## F-covered AlN(0001) (3 F per 4 topmost Al), N atom (bonded to 2 C and Si, and to Al of the surface) of intact adsorbed SiMe3(NMe2), 1.00 nm⁻² coverage
r2SCAN ΔSCF on r2SCAN+rVV10 geometries results
remark: its lab check passed, but had no case like this; the slab has an unscreened polarization field; a bond of the surface opens
final-state contribution to the N 1s core-level shift relative to the substrate peak: 0.38 eV